Calculated properties

Within SCAN, YHf in C2/m, #12 (remark: doubtful: it includes the strain energy of another functional's geometry) is found to have a mixing enthalpy (reference states: Y and Hf, both in space group P63/mmc) of 174.0 meV atom⁻¹.